DFT results

HISS gives LaY2InO (P4/mmm) a N(E) within ~0.4 eV of EF of 0.580 states/eV per atom.
hybrid DFT (HSE06) gives In incorporated on the Si sublattice (9-fold site) in LaNi6Si4 (P-6m2) (on 1 of 12 sublattice sites) a N(E) within ~0.4 eV of EF of 0.408 states/eV per atom.
MS-PBEl predicts that Ti7RhAl4C4 (P-3m1) (middle pair) has a N(E) within ~0.4 eV of EF of 0.441 states/eV per atom.
DFT (r2SCAN) predicts that CoNi5Si6 (Pmm2) has a N(E) within ~0.4 eV of EF of 0.260 states/eV per atom.
DFT (LDA) predicts that Nb6FeSn2 (P31m) has a N(E) within ~0.4 eV of EF of 0.811 states/eV per atom.
HSE06+D3(BJ) predicts that a neutral W antisite on the Ti site in ordered TiW0.5Mo0.5S4 (Imm2) (24-site supercell) (remark: doubtful: the average over energy may be far from the value at the Fermi level itself, and can even change the other way) has a N(E) within ~0.4 eV of EF of 0.211 states/eV per atom.
DFT-PBEsol predicts that Hf incorporated on the Y sublattice (next to 2 Pt, 1 S and 3 Se) in Y4PtSe2S (P2/m) (on 1 of 16 sublattice sites) has a N(E) within ~0.4 eV of EF of 0.522 states/eV per atom.
DFT (r2SCAN) predicts that a neutral Sb antisite on the Sn site in Sc5Sn2Sb (I4/mcm) (32-site supercell) has a N(E) within ~0.4 eV of EF of 1.063 states/eV per atom.
r2SCAN+rVV10 gives Fe incorporated on the Rh sublattice in Rh2AgSn4 (R-3m) (on 1 of 8 sublattice sites) a N(E) within ~0.4 eV of EF of 0.404 states/eV per atom, a degree of spin polarisation around EF of -4.00 % and a max. atomic spin moment ms of 2.477 μ_B.
HSE12s gives PdAu6 (P4/mmm) a N(E) within ~0.4 eV of EF of 0.222 states/eV per atom.
DFT-PBEsol gives Au incorporated on the Fe sublattice in CuAl2-type iron digermanide (on 1 of 8 sublattice sites) a N(E) within ~0.4 eV of EF of 0.566 states/eV per atom, a degree of spin polarisation around EF of -26.24 %, a net spin magnetic moment per cell of 6.702 μ_B and a max. atomic spin moment ms of 1.438 μ_B.
DFT-PBEsol gives TiVMoCo (P4mm) a N(E) within ~0.4 eV of EF of 1.007 states/eV per atom.